DFT results

crystal & case & theory & remark & result \\
\hline
amorphous In-Ga-Zn oxide (In:Ga:Zn = 1:4:1) & O atom (bonded to 2 Ga and 1 Zn at 1.82 to 1.90 Å), defect-free, quenched sample 4 & HSE06 on r²SCAN geometries & such values missed their lab check; a learned potential made the glass & oxygen-17 quadrupolar coupling C_Q 5.57 MHz \\
amorphous In-Ga oxide (In:Ga = 3:1) & O atom (bonded to 2 In and 1 Ga at 1.85 to 2.24 Å), defect-free, quenched sample 5 & DFT (r2SCAN) & such values missed their lab check; a learned potential made the glass & oxygen-17 quadrupolar coupling C_Q 4.97 MHz; EFG asymmetry parameter η 0.49 \\
amorphous In-Ga-Zn-O (In:Ga:Zn = 2:1:3) & O atom (bonded to 2 In, 1 Ga and 1 Zn at 1.84 to 2.30 Å), defect-free quenched configuration #7 & HSE06 on r²SCAN geometries & such values missed their lab check; a learned potential made the glass & oxygen-17 quadrupolar coupling C_Q 2.27 MHz \\
amorphous Ga$_2$O$_3$ & O atom (bonded to 3 Ga; 3.15 Å from the defect) at interstitial H (charge -1; as a hydroxyl; nearest metals Ga at 2.4 Å, Ga at 2.4 Å, Ga at 2.9 Å, Ga at 3.3 Å and Ga at 3.4 Å) & LAK on r²SCAN geometries & such values missed their lab check; a learned potential made the glass; metals trap two of the electrons; includes a lasting rearrangement of the glass & oxygen-17 quadrupolar coupling C_Q 5.31 MHz \\
amorphous oxide of Ga and Zn in the atomic ratio 2:1 & O atom (bonded to 2 Ga and 1 Zn; 2.88 Å from the defect) at an O vacancy (charge 0; the missing O was bonded to 2 Ga and 1 Zn; nearest metals Ga at 1.5 Å, Ga at 1.6 Å, Zn at 1.6 Å, Zn at 3.7 Å and Ga at 3.8 Å) & HSE06 on r²SCAN geometries & such values missed their lab check; a learned potential made the glass & oxygen-17 quadrupolar coupling C_Q 6.26 MHz \\
amorphous In-Zn oxide (In:Zn = 1:1) & O atom (bonded to 1 In and 3 Zn; 2.96 Å from the defect) at an O vacancy holding one H (charge -1; as H on metal; the missing O was bonded to 1 In and 2 Zn; nearest metals Zn at 1.7 Å, Zn at 1.9 Å, In at 2.1 Å, Zn at 3.3 Å and Zn at 3.5 Å) & LAK on r²SCAN geometries & such values missed their lab check; a learned potential made the glass; it may ionize in a larger cell; metals trap two of the electrons, and in HSE06 such forms are almost never as stable as charge +1 & oxygen-17 quadrupolar coupling C_Q -2.09 MHz \\
amorphous oxide of In and Ga in the atomic ratio 1:5 & O atom (bonded to 3 Ga; 2.43 Å from the defect) (the lower in coupling of 2 such) at an O vacancy (charge +2; the missing O was bonded to 1 In and 2 Ga; nearest metals Ga at 2.2 Å, Ga at 2.4 Å, Ga at 2.8 Å, Ga at 2.8 Å and In at 2.9 Å) & HSE06 on r²SCAN geometries & such values missed their lab check; a learned potential made the glass; the sign means little, as η is near 1 & oxygen-17 quadrupolar coupling C_Q -5.89 MHz \\
amorphous In-Ga-Zn-O (In:Ga:Zn = 1:3:2) & O atom (bonded to 1 In and 2 Ga at 1.79 to 2.17 Å), defect-free quenched configuration #8 & HSE06 on r²SCAN geometries & such values missed their lab check; a learned potential made the glass; the sign means little, as η is near 1 & oxygen-17 quadrupolar coupling C_Q -5.59 MHz \\
amorphous oxide of Ga and Zn in the atomic ratio 5:1 & O atom (neighbours Ga at 1.82 Å (which has 4 O), Ga at 1.91 Å (5 O), Ga at 1.95 Å (5 O); 3.56 Å from the defect) at an O vacancy holding one H (charge -1; as H on metal; the missing O was bonded to 3 Ga; nearest metals Ga at 1.8 Å, Ga at 1.8 Å, Ga at 2.5 Å, Ga at 3.4 Å and Ga at 3.7 Å) & DFT (r2SCAN) & such values missed their lab check; a learned potential made the glass; metals trap two of the electrons & oxygen-17 quadrupolar coupling C_Q 5.12 MHz; EFG asymmetry parameter η 0.42 \\
amorphous In-Ga-Zn oxide (In:Ga:Zn = 1:2:1) & O atom (bonded to 1 In, 1 Ga and 1 Zn; 3.68 Å from the defect) at an O vacancy holding two H (charge 0; as two H on metals; the missing O was bonded to 2 Ga and 1 Zn; nearest metals Ga at 1.7 Å, Zn at 2.6 Å, Ga at 2.6 Å, Ga at 3.1 Å and Ga at 3.1 Å) & DFT (r2SCAN) & such values missed their lab check; a learned potential made the glass; includes a lasting rearrangement of the glass & oxygen-17 quadrupolar coupling C_Q 6.31 MHz; EFG asymmetry parameter η 0.31 \\
amorphous oxide of In and Ga in the atomic ratio 2:1 & O atom (bonded to 2 In and 1 Ga; to 3 In and 1 Ga without the defect; 1.72 Å from the defect) at interstitial H (charge -1; as a hydroxyl; nearest metals Ga at 2.3 Å, In at 2.4 Å, In at 2.5 Å, In at 2.7 Å and In at 2.8 Å) & DFT (r2SCAN) & such values missed their lab check; a learned potential made the glass; it may ionize in a larger cell; metals trap two of the electrons, and in HSE06 such forms are almost never as stable as charge +1 & oxygen-17 quadrupolar coupling C_Q 5.32 MHz; EFG asymmetry parameter η 0.58 \\
amorphous In-Ga-Zn oxide (In:Ga:Zn = 1:3:6) & O atom (bonded to 2 Ga and 1 Zn; 2.73 Å from the defect) at an O vacancy holding one H (charge +1; as H on metal; the missing O was bonded to 2 Ga and 1 Zn; nearest metals Ga at 1.8 Å, Ga at 1.8 Å, Zn at 2.6 Å, Zn at 3.2 Å and Ga at 3.4 Å) & LAK on r²SCAN geometries & such values missed their lab check; a learned potential made the glass & oxygen-17 quadrupolar coupling C_Q 4.60 MHz \\
amorphous oxide of In and Zn in the atomic ratio 1:2 & O atom (bonded to 3 In and 1 Zn; 2.76 Å from the defect) at interstitial H (charge -1; as H on metal; nearest metals Zn at 1.6 Å, Zn at 1.8 Å, Zn at 2.5 Å, In at 2.9 Å and Zn at 3.3 Å) & DFT (r2SCAN) & such values missed their lab check; a learned potential made the glass; usually not the lowest form at this charge & oxygen-17 quadrupolar coupling C_Q -2.22 MHz; EFG asymmetry parameter η 0.43 \\
amorphous oxide of Ga and Zn in the atomic ratio 1:1 & O atom (bonded to 2 Ga and 2 Zn; 2.48 Å from the defect) at an O vacancy (charge 0; the missing O was bonded to 1 Ga and 2 Zn; nearest metals Ga at 1.5 Å, Zn at 1.8 Å, Zn at 2.1 Å, Ga at 2.8 Å and Ga at 3.3 Å) & LAK on r²SCAN geometries & such values missed their lab check; a learned potential made the glass & oxygen-17 quadrupolar coupling C_Q 1.67 MHz \\
amorphous In-Ga-Zn-O (In:Ga:Zn = 1:1:2) & O atom (bonded to 2 In and 1 Zn; to 2 In and 2 Zn without the defect; 2.23 Å from the defect) at an O vacancy (charge +2; the missing O was bonded to 2 In and 1 Ga; nearest metals In at 2.3 Å, In at 2.3 Å, Ga at 3.2 Å, Ga at 3.3 Å and Ga at 3.3 Å) & HSE06 on r²SCAN geometries & such values missed their lab check; a learned potential made the glass; includes a lasting rearrangement of the glass & oxygen-17 quadrupolar coupling C_Q 6.65 MHz \\
amorphous oxide of In and Ga in the atomic ratio 1:1 & O atom (bonded to 1 In and 2 Ga; 1.79 Å from the defect) at an O vacancy with one H 2.4 Å away (charge -1; as H on metal; the missing O was bonded to 1 In and 2 Ga; the metals nearest to the vacant site are Ga at 1.3 Å, In at 1.9 Å, Ga at 2.2 Å, Ga at 3.6 Å and In at 3.6 Å) & HSE06 on r²SCAN geometries & such values missed their lab check; a learned potential made the glass; metals trap two of the electrons, and in HSE06 such forms are almost never as stable as charge +1 & oxygen-17 quadrupolar coupling C_Q 5.53 MHz \\
amorphous In-Ga-Zn-O (In:Ga:Zn = 3:1:1) & O atom (bonded to 3 In and 1 Zn; 3.11 Å from the defect) at interstitial H (charge +1; as a hydroxyl; nearest metals In at 2.6 Å, Ga at 2.7 Å, In at 2.7 Å, In at 2.9 Å and In at 3.0 Å) & LAK on r²SCAN geometries & such values missed their lab check; a learned potential made the glass & oxygen-17 quadrupolar coupling C_Q 2.09 MHz \\
amorphous oxide of Ga and Zn in the atomic ratio 1:2 & O atom (bonded to 2 Ga and 2 Zn; 3.19 Å from the defect) at interstitial H (charge -1; as a hydroxyl; nearest metals Zn at 2.2 Å, Zn at 2.4 Å, Zn at 2.4 Å, Zn at 2.4 Å and Zn at 2.7 Å) & LAK on r²SCAN geometries & such values missed their lab check; a learned potential made the glass; metals trap two of the electrons, and in HSE06 such forms are almost never as stable as charge +1; includes a lasting rearrangement of the glass; the sign means little, as η is near 1 & oxygen-17 quadrupolar coupling C_Q -3.24 MHz \\
amorphous oxide of In and Ga in the atomic ratio 1:2 & O atom (bonded to 1 In and 2 Ga; 2.92 Å from the defect) at an O vacancy holding one H (charge -1; as H on metal; the missing O was bonded to 1 In and 2 Ga; nearest metals Ga at 1.6 Å, In at 1.7 Å, Ga at 2.1 Å, Ga at 3.2 Å and Ga at 3.8 Å) & DFT (r2SCAN) & such values missed their lab check; a learned potential made the glass; metals trap two of the electrons, and in HSE06 such forms are almost never as stable as charge +1 & oxygen-17 quadrupolar coupling C_Q -3.60 MHz; EFG asymmetry parameter η 0.65 \\
amorphous oxide of In and Zn in the atomic ratio 2:1 & O atom (bonded to 4 Zn; 3.34 Å from the defect) at an O vacancy (charge +2; the missing O was bonded to 3 In and 1 Zn; nearest metals Zn at 2.1 Å, In at 2.4 Å, In at 2.5 Å, In at 3.0 Å and Zn at 3.7 Å) & HSE06 on r²SCAN geometries & such values missed their lab check; a learned potential made the glass; includes a lasting rearrangement of the glass & oxygen-17 quadrupolar coupling C_Q 1.76 MHz \\
amorphous In-Ga-Zn-O (In:Ga:Zn = 3:2:1) & O atom (bonded to 1 In, 1 Ga and 2 Zn; to 1 Ga and 2 Zn without the defect; 3.30 Å from the defect) at an O vacancy holding one H (charge +1; as H on metal; the missing O was bonded to 1 In, 1 Ga and 1 Zn; nearest metals Ga at 1.7 Å, In at 2.0 Å, Zn at 3.2 Å, Ga at 3.2 Å and In at 3.7 Å) & HSE06 on r²SCAN geometries & such values missed their lab check; a learned potential made the glass; includes a lasting rearrangement of the glass; the sign means little, as η is near 1 & oxygen-17 quadrupolar coupling C_Q 2.22 MHz \\
amorphous In-Ga-Zn oxide (In:Ga:Zn = 2:3:1) & O atom (bonded to 4 In; 2.94 Å from the defect) at an O vacancy (charge 0; the missing O was bonded to 3 In; nearest metals In at 1.8 Å, In at 2.0 Å, In at 2.5 Å, Zn at 3.4 Å and Ga at 3.5 Å) & HSE06 on r²SCAN geometries & such values missed their lab check; a learned potential made the glass & oxygen-17 quadrupolar coupling C_Q 4.10 MHz \\
amorphous oxide of In and Zn in the atomic ratio 1:3 & O atom (bonded to 4 Zn; 3.87 Å from the defect) at interstitial H (charge +1; as a hydroxyl; nearest metals Zn at 2.4 Å, Zn at 2.4 Å, Zn at 2.6 Å, In at 2.6 Å and In at 2.9 Å) & DFT (r2SCAN) & such values missed their lab check; a learned potential made the glass; the sign means little, as η is near 1 & oxygen-17 quadrupolar coupling C_Q 2.59 MHz; EFG asymmetry parameter η 0.98 \\
amorphous oxide of In and Zn in the atomic ratio 1:5 & O atom (bonded to 4 Zn; 3.67 Å from the defect) at interstitial H (charge -1; as a hydroxyl; nearest metals Zn at 2.4 Å, Zn at 2.6 Å, Zn at 2.7 Å, Zn at 2.9 Å and Zn at 3.0 Å) & DFT (r2SCAN) & such values missed their lab check; a learned potential made the glass; it may ionize in a larger cell; metals trap two of the electrons, and in HSE06 such forms are almost never as stable as charge +1 & oxygen-17 quadrupolar coupling C_Q -3.30 MHz; EFG asymmetry parameter η 0.43 \\